First-principles data

We ran r²SCAN on TaPd9In2 (space group P4/mmm) and found that its reflectance (450 nm) is 58 %, its reflectance (550 nm) is 69 %, its reflectance (633 nm) is 65 % and its reflectance (650 nm) is 65 %.